## Cs2HfO3 (Cmcm)
r2SCAN results
shear modulus: 21 GPa
Young's modulus: 55 GPa

## ZnAlPSe (R3m)
r2SCAN results
shear modulus: 41 GPa
Young's modulus: 104 GPa

## LaNi2Al3 (P6/mmm)
r2SCAN results
shear modulus: 64 GPa
Young's modulus: 161 GPa

## HgWO4 (mercuric tungstate) (C2/c)
r2SCAN results
shear modulus: 36 GPa
Young's modulus: 94 GPa

## RbCaAs (P4/nmm)
r2SCAN+rVV10 results
shear modulus: 12 GPa
Young's modulus: 31 GPa

## MnFe2Co3 (P4/mmm)
PBEsol results
shear modulus: 119 GPa
Young's modulus: 301 GPa

## yavapaiite-type BaHf(PO4)2
r2SCAN+rVV10 results
shear modulus: 39 GPa
Young's modulus: 98 GPa

## 2H-moly disulfide
r2SCAN+rVV10 results
shear modulus: 40 GPa
Young's modulus: 97 GPa
experiment: Young's modulus 330 GPa (suspended thin sheets, average)

## TiV3O9 (P2_1)
r2SCAN+U results
shear modulus: 55 GPa
Young's modulus: 133 GPa

## GdNiSi2 (Cmcm)
r2SCAN results
shear modulus: 74 GPa
Young's modulus: 186 GPa

## Y2MnFeO6 (P21/c)
r2SCAN+U results
shear modulus: 78 GPa

## Sc2Ni2Si3 (Cmcm)
r2SCAN results
shear modulus: 97 GPa
Young's modulus: 237 GPa